Relaxed structures from a DFT study of a vacancy of As in BAs (F-43m)

They can include metastable forms and reference structures, such as a clean host or a free molecule. Learned potentials proposed many of the starting structures, and made any amorphous part.

A periodic cell (As107B108, net moment 1 μB), relaxed in HSE06:
215
Lattice="0 14.3535 0 -14.3535 0 0 0 0 14.3535" pbc="T T T"
B -9.569 0 -0.001
B -4.783 0.001 0.001
B 0 0.001 0.003
B -7.176 2.393 -0.001
B -2.39 2.393 0.004
B -14.351 4.786 0
B -4.782 4.785 0.002
B -11.96 7.178 -0.001
B -2.39 7.178 0.002
B -9.57 9.569 -0.001
B -4.783 9.57 0.001
B 0.001 9.57 0.001
B -7.177 11.961 0
B -2.391 11.962 0.002
As -13.153 1.197 1.198
As -8.372 1.196 1.195
As -3.586 1.197 1.199
As -10.763 3.588 1.193
As -5.978 3.588 1.197
As -1.191 3.593 1.201
As -13.155 5.981 1.196
As -8.363 5.981 1.187
As -3.584 5.984 1.2
As -10.764 8.371 1.197
As -5.979 8.373 1.196
As -1.193 8.373 1.199
As -13.156 10.765 1.195
As -8.373 10.764 1.196
As -3.586 10.765 1.198
As -10.764 13.156 1.196
As -5.979 13.157 1.196
As -1.194 13.157 1.2
B -7.175 0 2.392
B -2.389 0.002 2.395
B -14.35 2.395 2.395
B -9.567 2.392 2.391
B -4.78 2.393 2.394
B -11.952 4.79 2.387
B -7.174 4.785 2.39
B -2.385 4.786 2.4
B -14.344 7.179 2.392
B -9.554 7.171 2.377
B -4.783 7.178 2.394
B -11.965 9.566 2.391
B -7.176 9.569 2.393
B -2.39 9.568 2.395
B -9.57 11.959 2.393
B -4.783 11.962 2.393
B 0.001 11.957 2.395
B -11.961 14.352 2.393
As -10.763 1.195 3.586
As -5.978 1.196 3.589
As -1.191 1.201 3.593
As -13.135 3.604 3.599
As -8.37 3.588 3.586
As -3.583 3.593 3.593
As -10.755 5.982 3.578
As -5.979 5.981 3.588
As -1.176 6.002 3.609
As -13.151 8.353 3.602
As -8.374 8.371 3.587
As -3.586 8.373 3.591
As -10.766 10.759 3.59
As -5.979 10.765 3.589
As -1.191 10.756 3.594
As -13.156 13.154 3.589
As -8.372 13.156 3.588
As -3.585 13.157 3.59
B -0.071 4.702 4.714
B -11.873 7.218 4.696
B -4.782 0.001 4.785
B -11.961 2.387 4.784
B -7.175 2.392 4.783
B -2.389 2.395 4.787
B -9.563 4.79 4.775
B -4.784 4.786 4.787
B -7.176 7.178 4.783
B -2.392 7.179 4.794
B -14.347 9.554 4.79
B -9.568 9.566 4.788
B -4.784 9.57 4.786
B -11.962 11.957 4.785
B -7.175 11.963 4.784
B -2.39 11.957 4.785
B -9.569 14.352 4.784
B 0.001 14.351 4.786
As -13.157 1.195 5.981
As -8.375 1.197 5.977
As -3.587 1.197 5.984
As -10.776 3.604 5.959
As -5.981 3.588 5.981
As -1.185 3.604 6.002
As -8.372 5.981 5.978
As -3.589 5.981 5.983
As -10.779 8.353 5.974
As -5.981 8.373 5.981
As -1.182 8.353 5.987
As -13.157 10.757 5.981
As -8.372 10.765 5.979
As -3.589 10.765 5.982
As -10.766 13.154 5.979
As -5.981 13.16 5.981
As -1.195 13.155 5.982
B -7.18 0.001 7.176
B -9.572 2.395 7.174
B -4.786 2.392 7.178
B 0 2.387 7.177
B -11.891 4.702 7.247
B -7.177 4.786 7.174
B -2.398 4.79 7.186
B -9.569 7.179 7.167
B -4.786 7.178 7.178
B -11.967 9.554 7.171
B -7.177 9.57 7.176
B -2.393 9.566 7.173
B -9.571 11.957 7.176
B -4.786 11.963 7.177
B 0.001 11.957 7.176
B -11.962 14.351 7.176
B -2.392 14.352 7.177
B -0.088 7.218 7.265
As -10.77 1.201 8.368
As -5.983 1.196 8.372
As -1.198 1.195 8.375
As -13.179 3.604 8.362
As -8.378 3.593 8.368
As -3.591 3.588 8.375
As -10.786 6.002 8.352
As -5.982 5.981 8.373
As -1.206 5.982 8.383
As -13.164 8.353 8.359
As -8.375 8.373 8.37
As -3.587 8.371 8.374
As -10.77 10.756 8.367
As -5.982 10.765 8.372
As -1.195 10.759 8.371
As -13.158 13.154 8.372
As -8.376 13.157 8.371
As -3.589 13.156 8.373
B -9.572 0.002 9.566
B -4.786 0 9.569
B -11.964 2.395 9.566
B -7.181 2.393 9.567
B -2.394 2.392 9.57
B -9.576 4.786 9.561
B -4.787 4.785 9.571
B -0.009 4.79 9.574
B -11.97 7.179 9.569
B -7.179 7.178 9.567
B -2.407 7.171 9.584
B -14.35 9.566 9.57
B -9.571 9.568 9.567
B -4.785 9.569 9.568
B -11.962 11.957 9.566
B -7.179 11.962 9.568
B -2.391 11.959 9.568
B -0.001 14.352 9.568
As -13.161 1.197 10.763
As -8.375 1.197 10.762
As -3.59 1.196 10.766
As -10.77 3.593 10.76
As -5.983 3.588 10.764
As -1.199 3.588 10.768
As -13.16 5.981 10.766
As -8.377 5.984 10.761
As -3.598 5.981 10.774
As -10.768 8.373 10.762
As -5.982 8.373 10.765
As -1.197 8.371 10.764
As -13.159 10.765 10.766
As -8.375 10.765 10.763
As -3.588 10.764 10.765
As -10.767 13.157 10.761
As -5.982 13.157 10.765
As -1.197 13.156 10.765
B -11.961 0.001 11.958
B -7.178 0.001 11.96
B -2.393 0 11.962
B -9.571 2.393 11.957
B -4.785 2.393 11.962
B -0.002 2.392 11.963
B -11.963 4.786 11.961
B -7.179 4.785 11.959
B -2.395 4.785 11.964
B -9.571 7.178 11.959
B -4.789 7.177 11.966
B -0.001 7.178 11.962
B -11.962 9.57 11.96
B -7.178 9.57 11.96
B -2.391 9.569 11.962
B -9.57 11.962 11.959
B -4.784 11.961 11.961
B 0 11.963 11.963
As -10.765 1.196 13.155
As -5.981 1.196 13.157
As -1.196 1.196 13.16
As -13.157 3.588 13.157
As -8.374 3.588 13.154
As -3.588 3.588 13.16
As -10.765 5.981 13.156
As -5.981 5.982 13.157
As -1.196 5.981 13.159
As -13.157 8.373 13.157
As -8.373 8.373 13.156
As -3.588 8.373 13.159
As -10.765 10.765 13.156
As -5.981 10.765 13.157
As -1.196 10.765 13.158
As -13.157 13.16 13.157
As -8.373 13.157 13.156
As -3.588 13.157 13.158
B -7.172 7.177 14.349
B -11.959 2.392 14.352
B -9.567 4.785 14.35
B -11.961 11.963 14.352

A periodic cell (As107B108, charge +1), relaxed in HSE06:
215
Lattice="0 14.3535 0 -14.3535 0 0 0 0 14.3535" pbc="T T T"
B -9.567 0 0
B -7.177 2.392 0
B -2.39 2.399 0.002
B -4.784 4.785 0
B 0 4.786 0
B -11.961 7.176 0
B -2.392 7.175 0
B -9.568 9.569 0
B -0.002 9.563 0.001
B -11.955 11.963 0.002
B -7.178 11.961 0
B -4.791 14.352 0.001
As -13.166 1.187 1.214
As -8.373 1.197 1.196
As -3.579 1.187 1.178
As -10.765 3.588 1.199
As -5.98 3.588 1.193
As -1.196 3.592 1.196
As -13.157 5.981 1.196
As -8.373 5.981 1.196
As -3.589 5.981 1.196
As -10.765 8.373 1.193
As -5.98 8.373 1.199
As -1.196 8.369 1.196
As -13.166 10.774 1.178
As -8.373 10.765 1.196
As -3.579 10.774 1.214
As -10.761 13.157 1.196
As -5.984 13.157 1.196
B -7.178 0 2.392
B -9.568 2.392 2.392
B -4.785 2.393 2.396
B -0.002 2.399 2.39
B -11.961 4.785 2.392
B -7.176 4.784 2.393
B -2.392 4.786 2.392
B -9.569 7.177 2.393
B -4.784 7.176 2.392
B 0 7.175 2.392
B -11.96 9.568 2.396
B -7.177 9.569 2.392
B -2.391 9.563 2.39
B -9.567 11.961 2.392
B -4.791 11.963 2.39
B -11.955 14.352 2.39
B -2.482 0.089 2.482
B -14.264 11.872 2.481
As -10.764 1.198 3.59
As -5.979 1.194 3.586
As -1.178 1.187 3.579
As -13.156 3.59 3.59
As -8.372 3.589 3.588
As -3.586 3.587 3.586
As -10.765 5.981 3.588
As -5.981 5.98 3.588
As -1.196 5.981 3.589
As -13.159 8.374 3.586
As -8.373 8.373 3.588
As -3.59 8.372 3.59
As -10.766 10.767 3.586
As -5.982 10.764 3.59
As -1.214 10.774 3.579
As -3.579 13.14 3.579
As -13.166 13.175 3.579
As -8.373 13.157 3.589
B -9.568 0 4.784
B -4.785 0.004 4.785
B -11.961 2.392 4.784
B -7.176 2.392 4.784
B -2.396 2.393 4.785
B -9.569 4.785 4.785
B -4.784 4.784 4.784
B 0 4.785 4.784
B -11.961 7.177 4.784
B -7.177 7.177 4.785
B -2.392 7.176 4.784
B -14.35 9.568 4.785
B -9.57 9.569 4.784
B -4.785 9.569 4.784
B -11.96 11.958 4.785
B -7.177 11.961 4.784
B -2.391 11.963 4.791
B -0.002 14.352 4.791
As -13.156 1.198 5.982
As -8.372 1.196 5.98
As -3.586 1.194 5.979
As -10.765 3.589 5.981
As -5.98 3.588 5.98
As -1.193 3.588 5.98
As -13.157 5.981 5.98
As -8.373 5.981 5.98
As -3.588 5.98 5.98
As -10.766 8.374 5.98
As -5.981 8.373 5.981
As -1.199 8.373 5.98
As -13.159 10.767 5.979
As -8.373 10.765 5.98
As -3.59 10.764 5.982
As -10.765 13.16 5.98
As -5.98 13.155 5.98
As -1.196 13.157 5.984
B -11.961 0 7.177
B -7.176 0.001 7.176
B -2.392 0 7.178
B -9.569 2.393 7.177
B -4.784 2.392 7.176
B 0 2.392 7.177
B -11.961 4.785 7.177
B -7.177 4.785 7.177
B -2.393 4.784 7.176
B -9.569 7.177 7.177
B -4.785 7.177 7.177
B 0.001 7.177 7.176
B -11.961 9.569 7.176
B -7.177 9.569 7.177
B -2.392 9.569 7.177
B -9.569 11.96 7.176
B -4.784 11.961 7.177
B 0 11.961 7.178
As -10.765 1.196 8.373
As -5.981 1.196 8.372
As -1.196 1.197 8.373
As -13.157 3.589 8.373
As -8.373 3.589 8.373
As -3.588 3.589 8.372
As -10.765 5.981 8.373
As -5.981 5.981 8.373
As -1.196 5.981 8.373
As -13.157 8.373 8.372
As -8.373 8.373 8.373
As -3.588 8.373 8.373
As -10.765 10.765 8.372
As -5.981 10.765 8.373
As -1.196 10.765 8.373
As -13.157 13.158 8.373
As -8.373 13.157 8.373
As -3.589 13.157 8.373
B -9.569 0.001 9.569
B -4.784 0 9.568
B 0 0 9.567
B -11.961 2.392 9.569
B -7.177 2.393 9.569
B -2.392 2.392 9.568
B -9.569 4.785 9.569
B -4.785 4.785 9.569
B 0.001 4.784 9.569
B -11.961 7.177 9.569
B -7.177 7.177 9.569
B -2.393 7.177 9.569
B -9.569 9.569 9.569
B -4.784 9.569 9.569
B 0 9.569 9.568
B -11.961 11.961 9.568
B -7.176 11.96 9.569
B -2.392 11.961 9.567
As -13.159 1.194 10.766
As -8.373 1.196 10.765
As -3.59 1.198 10.764
As -10.766 3.588 10.765
As -5.981 3.589 10.764
As -1.199 3.588 10.765
As -13.157 5.98 10.765
As -8.373 5.981 10.765
As -3.588 5.981 10.765
As -10.765 8.373 10.764
As -5.98 8.374 10.765
As -1.193 8.373 10.765
As -13.156 10.764 10.764
As -8.372 10.765 10.765
As -3.586 10.767 10.766
As -10.765 13.155 10.765
As -5.98 13.16 10.765
As -1.196 13.157 10.761
B -11.96 0.004 11.96
B -7.177 0 11.961
B -14.35 2.393 11.96
B -9.569 2.392 11.961
B -4.784 2.392 11.961
B -11.961 4.784 11.961
B -7.177 4.785 11.961
B -2.392 4.785 11.961
B -9.569 7.177 11.961
B -4.784 7.177 11.961
B 0 7.176 11.961
B -11.961 9.569 11.961
B -7.176 9.569 11.961
B -2.396 9.568 11.96
B -9.568 11.961 11.961
B -4.785 11.958 11.96
B -0.002 11.963 11.955
B -2.39 14.352 11.955
As -10.766 1.194 13.159
As -5.982 1.198 13.156
As -1.214 1.187 13.166
As -13.159 3.587 13.159
As -8.373 3.589 13.157
As -3.59 3.59 13.156
As -10.765 5.98 13.157
As -5.981 5.981 13.157
As -1.196 5.981 13.157
As -13.156 8.372 13.156
As -8.372 8.373 13.157
As -3.586 8.374 13.159
As -10.764 10.764 13.156
As -5.979 10.767 13.159
As -1.178 10.774 13.166
As -13.166 13.14 13.166
As -8.373 13.158 13.157
As -3.579 13.175 13.166
B -14.264 0.09 14.263
B -11.96 2.393 14.349
B -4.785 9.568 14.35
B -2.482 11.872 14.264
B -9.569 4.784 14.352
B -7.176 7.177 14.352

A periodic cell (As107B108, charge +1), relaxed in HSE06:
215
Lattice="0 14.3535 0 -14.3535 0 0 0 0 14.3535" pbc="T T T"
B -9.569 -0.001 -0.001
B -4.784 -0.001 0
B -0.001 0 0
B -11.961 2.392 -0.001
B -7.176 2.391 0
B -2.392 2.392 0
B -9.569 4.784 -0.001
B -4.784 4.783 0
B -7.177 7.177 0
B -2.392 7.176 -0.001
B -9.569 9.568 0
B -4.785 9.569 -0.001
B 0 9.568 -0.001
B -11.96 11.96 0
B -7.177 11.961 0
B -2.393 11.961 0
As -13.154 1.196 1.196
As -8.372 1.195 1.195
As -3.588 1.196 1.196
As -10.764 3.586 1.195
As -5.98 3.588 1.196
As -1.194 3.59 1.197
As -13.157 5.98 1.192
As -8.373 5.977 1.196
As -3.588 5.983 1.196
As -10.767 8.37 1.197
As -5.981 8.372 1.196
As -1.197 8.374 1.194
As -13.16 10.764 1.196
As -8.373 10.764 1.196
As -3.589 10.765 1.195
As -10.765 13.156 1.196
As -5.981 13.157 1.196
As -1.196 13.157 1.196
B -11.961 -0.001 2.392
B -7.176 -0.001 2.392
B -2.392 0 2.392
B -9.569 2.392 2.392
B -4.784 2.392 2.392
B -0.004 2.391 2.391
B -11.963 4.786 2.386
B -7.176 4.784 2.392
B -2.393 4.78 2.391
B -14.352 7.174 2.386
B -9.568 7.18 2.391
B -4.785 7.176 2.392
B -11.957 9.569 2.391
B -7.177 9.568 2.392
B -2.392 9.569 2.392
B -9.569 11.96 2.392
B -4.785 11.961 2.392
B 0 11.961 2.392
As -10.764 1.194 3.587
As -5.98 1.196 3.588
As -1.194 1.197 3.59
As -13.14 3.597 3.597
As -8.371 3.586 3.587
As -3.587 3.59 3.59
As -10.774 5.962 3.597
As -5.981 5.98 3.587
As -1.187 5.998 3.597
As -13.175 8.363 3.597
As -8.374 8.37 3.59
As -3.59 8.374 3.587
As -10.767 10.763 3.59
As -5.981 10.765 3.588
As -1.197 10.766 3.587
As -13.157 13.157 3.587
As -8.373 13.156 3.588
As -3.588 13.157 3.588
B -0.089 4.695 4.696
B -11.871 7.266 4.694
B -9.569 -0.001 4.784
B -4.784 0 4.783
B -11.963 2.385 4.786
B -7.176 2.392 4.784
B -2.393 2.391 4.781
B -9.563 4.786 4.786
B -4.786 4.784 4.784
B -7.175 7.176 4.784
B -2.399 7.174 4.786
B -14.352 9.575 4.786
B -9.568 9.569 4.78
B -4.785 9.568 4.784
B -11.961 11.962 4.784
B -7.177 11.96 4.783
B -2.392 11.961 4.784
B 0 14.351 4.784
As -13.157 1.192 5.98
As -8.373 1.196 5.977
As -3.588 1.196 5.983
As -10.774 3.597 5.963
As -5.981 3.587 5.98
As -1.187 3.597 5.998
As -8.369 5.98 5.98
As -3.592 5.98 5.98
As -10.774 8.363 5.998
As -5.981 8.373 5.98
As -1.187 8.363 5.963
As -13.157 10.768 5.98
As -8.373 10.764 5.983
As -3.588 10.764 5.977
As -10.764 13.157 5.98
As -5.981 13.157 5.98
As -1.197 13.157 5.98
B -7.177 0 7.178
B -2.392 -0.001 7.176
B -14.352 2.385 7.175
B -9.568 2.391 7.18
B -4.785 2.392 7.177
B -7.175 4.784 7.176
B -2.399 4.786 7.175
B -9.563 7.174 7.175
B -4.786 7.176 7.176
B -11.963 9.575 7.175
B -7.176 9.568 7.176
B -2.393 9.569 7.18
B -9.569 11.961 7.176
B -4.784 11.96 7.178
B 0 11.962 7.176
B -11.961 14.351 7.176
B -11.872 4.694 7.266
B -0.089 7.265 7.266
As -10.767 1.197 8.37
As -5.981 1.195 8.373
As -1.198 1.194 8.374
As -13.175 3.597 8.364
As -8.374 3.59 8.37
As -3.59 3.586 8.374
As -10.774 5.998 8.364
As -5.981 5.98 8.373
As -1.187 5.962 8.364
As -13.14 8.363 8.364
As -8.372 8.374 8.374
As -3.587 8.37 8.37
As -10.764 10.766 8.374
As -5.98 10.765 8.373
As -1.194 10.763 8.37
As -13.157 13.157 8.373
As -8.373 13.157 8.373
As -3.588 13.156 8.373
B -9.569 0 9.569
B -4.785 -0.001 9.569
B 0 -0.001 9.568
B -11.957 2.391 9.57
B -7.177 2.392 9.569
B -2.392 2.392 9.569
B -14.352 4.786 9.575
B -9.568 4.78 9.57
B -4.785 4.784 9.568
B -11.963 7.174 9.575
B -7.176 7.176 9.568
B -2.393 7.18 9.57
B -9.569 9.568 9.569
B -4.784 9.568 9.569
B -0.004 9.569 9.57
B -11.961 11.961 9.568
B -7.176 11.961 9.569
B -2.392 11.96 9.569
As -13.16 1.196 10.765
As -8.373 1.196 10.764
As -3.589 1.195 10.765
As -10.767 3.59 10.763
As -5.981 3.588 10.765
As -1.198 3.586 10.766
As -13.157 5.98 10.768
As -8.373 5.983 10.765
As -3.588 5.977 10.765
As -10.764 8.374 10.766
As -5.98 8.372 10.765
As -1.194 8.37 10.763
As -13.154 10.764 10.765
As -8.372 10.765 10.765
As -3.588 10.764 10.764
As -10.765 13.157 10.765
As -5.981 13.157 10.765
As -1.196 13.156 10.765
B -11.96 0 11.961
B -7.177 -0.001 11.961
B -2.393 -0.001 11.961
B -9.569 2.392 11.96
B -4.785 2.391 11.961
B 0 2.392 11.961
B -11.961 4.784 11.962
B -7.177 4.783 11.961
B -2.392 4.784 11.961
B -9.569 7.176 11.961
B -4.784 7.177 11.961
B 0 7.176 11.962
B -11.961 9.568 11.961
B -7.176 9.569 11.961
B -2.392 9.568 11.96
B -9.569 11.961 11.961
B -4.784 11.961 11.961
B -0.001 11.96 11.961
As -10.765 1.195 13.157
As -5.981 1.195 13.157
As -1.196 1.196 13.157
As -13.157 3.587 13.157
As -8.373 3.588 13.157
As -3.588 3.588 13.157
As -10.764 5.98 13.157
As -5.981 5.98 13.157
As -1.197 5.98 13.157
As -13.157 8.373 13.157
As -8.373 8.372 13.157
As -3.588 8.372 13.157
As -10.765 10.765 13.157
As -5.981 10.765 13.157
As -1.196 10.765 13.157
As -13.157 13.157 13.157
As -8.373 13.157 13.157
As -3.588 13.157 13.157
B 0 4.784 14.352
B -11.961 7.176 14.352

A periodic cell (As107B108, charge -1), relaxed in HSE06:
215
Lattice="0 14.3535 0 -14.3535 0 0 0 0 14.3535" pbc="T T T"
B -9.57 -0.001 0.001
B -4.784 0 0.001
B -11.961 2.391 -0.001
B -7.177 2.392 0
B -2.39 2.393 0.002
B -9.568 4.783 -0.001
B 0.001 4.784 0
B -11.962 7.176 0
B -2.393 7.177 -0.001
B -9.571 9.567 0.002
B -4.784 9.568 0
B -0.001 9.569 -0.001
B -11.963 11.962 0
B -7.178 11.96 0.001
B -2.391 11.961 0.001
B 0.001 14.352 0
As -13.158 1.196 1.196
As -8.374 1.196 1.197
As -3.586 1.197 1.198
As -10.767 3.589 1.197
As -5.979 3.588 1.196
As -1.195 3.592 1.201
As -13.157 5.98 1.198
As -8.367 5.979 1.19
As -3.594 5.981 1.19
As -10.766 8.368 1.2
As -5.982 8.372 1.196
As -1.194 8.371 1.197
As -13.157 10.764 1.196
As -8.375 10.763 1.198
As -3.587 10.764 1.197
As -10.766 13.157 1.199
As -5.981 13.157 1.197
As -1.195 13.157 1.199
B -11.962 0.002 2.395
B -7.178 -0.001 2.393
B -2.388 0.003 2.396
B -14.343 2.397 2.393
B -9.57 2.393 2.393
B -4.782 2.393 2.394
B -11.96 4.786 2.393
B -7.176 4.783 2.391
B -2.4 4.795 2.384
B -9.561 7.165 2.384
B -4.785 7.177 2.391
B -0.001 7.174 2.393
B -11.971 9.563 2.393
B -7.179 9.567 2.394
B -2.391 9.567 2.393
B -9.573 11.957 2.396
B -4.783 11.961 2.393
B 0 11.958 2.395
As -10.77 1.205 3.593
As -5.979 1.195 3.589
As -1.192 1.205 3.592
As -13.16 3.614 3.603
As -8.374 3.589 3.59
As -3.584 3.592 3.59
As -10.764 5.978 3.587
As -5.981 5.98 3.589
As -1.197 5.982 3.587
As -13.154 8.346 3.603
As -8.377 8.368 3.59
As -3.587 8.371 3.59
As -10.769 10.755 3.592
As -5.982 10.765 3.589
As -1.191 10.755 3.593
As -13.157 13.157 3.591
As -8.376 13.157 3.589
As -3.585 13.157 3.589
B -0.079 4.741 4.705
B -11.882 7.219 4.705
B -14.352 0.003 4.786
B -9.572 0.002 4.785
B -11.965 2.408 4.789
B -7.176 2.391 4.784
B -2.391 2.397 4.794
B -9.57 4.786 4.783
B -4.784 4.784 4.785
B -7.177 7.176 4.785
B -2.391 7.174 4.783
B -14.349 9.552 4.789
B -9.57 9.563 4.794
B -4.785 9.569 4.784
B -11.963 11.957 4.786
B -7.177 11.962 4.786
B -2.389 11.958 4.785
B -4.784 14.352 4.786
As -13.157 1.206 5.98
As -8.373 1.196 5.981
As -3.588 1.196 5.98
As -10.78 3.614 5.983
As -5.981 3.588 5.98
As -1.182 3.614 5.977
As -8.375 5.98 5.98
As -3.586 5.98 5.98
As -10.78 8.346 5.977
As -1.182 8.346 5.983
As -5.981 8.372 5.98
As -13.157 10.755 5.98
As -8.373 10.764 5.98
As -3.588 10.764 5.981
As -10.768 13.157 5.98
As -5.981 13.157 5.98
As -1.193 13.157 5.98
B -11.963 0.003 7.175
B -2.389 0.002 7.176
B -14.349 2.408 7.172
B -9.57 2.397 7.166
B -4.785 2.391 7.177
B -7.177 4.784 7.176
B -2.391 4.786 7.178
B -9.57 7.174 7.178
B -4.784 7.176 7.176
B -11.966 9.552 7.172
B -7.176 9.569 7.177
B -2.391 9.563 7.166
B -14.352 11.957 7.175
B -9.572 11.958 7.176
B -4.784 11.962 7.175
B -7.177 14.352 7.175
B -11.882 4.741 7.256
B -0.079 7.219 7.255
As -10.769 1.205 8.368
As -5.982 1.195 8.372
As -1.191 1.205 8.367
As -13.154 3.614 8.358
As -8.377 3.592 8.371
As -3.587 3.589 8.37
As -10.764 5.982 8.373
As -5.981 5.98 8.372
As -1.197 5.978 8.373
As -13.16 8.346 8.358
As -8.374 8.371 8.37
As -3.584 8.368 8.371
As -10.77 10.755 8.367
As -5.979 10.765 8.372
As -1.192 10.755 8.368
As -13.157 13.157 8.37
As -8.376 13.157 8.371
As -3.585 13.157 8.371
B -9.573 0.003 9.565
B -4.783 -0.001 9.568
B 0 0.002 9.566
B -11.971 2.397 9.567
B -7.179 2.393 9.566
B -2.391 2.393 9.568
B -9.561 4.795 9.577
B -4.785 4.783 9.569
B -0.001 4.786 9.568
B -11.96 7.174 9.568
B -7.176 7.177 9.569
B -2.4 7.165 9.577
B -14.343 9.563 9.567
B -9.57 9.567 9.568
B -4.782 9.567 9.566
B -11.962 11.958 9.566
B -7.178 11.961 9.568
B -2.388 11.957 9.565
As -13.157 1.196 10.765
As -8.375 1.197 10.763
As -3.587 1.196 10.763
As -10.767 3.592 10.76
As -5.982 3.588 10.764
As -1.194 3.589 10.764
As -13.157 5.98 10.763
As -8.367 5.981 10.771
As -3.594 5.979 10.771
As -10.767 8.371 10.764
As -5.98 8.372 10.764
As -1.195 8.368 10.76
As -13.158 10.764 10.765
As -8.374 10.764 10.763
As -3.586 10.763 10.763
As -10.766 13.157 10.762
As -5.981 13.157 10.764
As -1.195 13.157 10.762
B -7.178 0 11.96
B -2.391 -0.001 11.96
B -9.571 2.393 11.958
B -4.784 2.392 11.96
B -0.001 2.391 11.961
B -11.962 4.784 11.96
B -7.174 4.785 11.964
B -2.393 4.783 11.962
B -9.568 7.177 11.962
B -4.787 7.175 11.964
B 0.001 7.176 11.96
B -11.961 9.569 11.961
B -7.177 9.568 11.96
B -2.39 9.567 11.958
B -9.57 11.961 11.96
B -4.784 11.96 11.96
B 0.001 11.962 11.96
B -11.963 14.352 11.96
As -10.766 1.195 13.156
As -5.981 1.196 13.157
As -1.195 1.195 13.158
As -13.157 3.588 13.157
As -8.373 3.588 13.156
As -3.588 3.588 13.158
As -10.766 5.98 13.157
As -5.981 5.98 13.157
As -1.195 5.98 13.157
As -13.157 8.372 13.157
As -8.373 8.372 13.158
As -3.588 8.372 13.156
As -10.766 10.765 13.158
As -5.981 10.764 13.157
As -1.195 10.765 13.156
As -13.157 13.157 13.157
As -8.374 13.157 13.157
As -3.587 13.157 13.157
B -4.787 4.785 14.35
B -7.174 7.175 14.35
